Calculated properties

MgO in the rock-salt structure with Be occupying 2 of the 16 Mg sites in the cell, one quasi-random cell, (001) film at +2% biaxial strain, space group P1, pseudocubic axes a ≤ b, single domain at 0 K and fixed strain | r2SCAN+rVV10 with PBEsol's Born charges and ε∞ (remark: not checked against measurements; r2SCAN+rVV10 missed a lab check of how strain shifts anatase's soft mode; r2SCAN+rVV10 misses the rise in permittivity seen in real (Be,Mg)O films) | change in out-of-plane polarization from 0 to 1 MV/cm, for the softer sign of the field: 0.65 μC cm⁻² | energy-storage density W at 1 MV/cm normal to the film in the softer sense: 0.33 J/cm³
amorphous In-Ga oxide (In:Ga = 1:5), Ga atom (bonded to 4 O; 3.18 Å from the defect) at interstitial H (charge -1; as H on metal; nearest metals Ga at 1.6 Å, In at 2.5 Å, Ga at 3.0 Å, Ga at 3.2 Å and Ga at 3.5 Å) | r2SCAN (remark: not checked against measurements; a learned potential made the glass; usually not the lowest form at this charge; without the cell's charged background, about 0.2 eV higher per unit of positive charge; with the core hole its sign may differ) | initial-state gallium 1s core-electron binding energy minus its mean value in the film without defects: -0.24 eV | initial-state chemical shift of the Ga 1s XPS binding energy from the same atom's defect-free value: -0.01 eV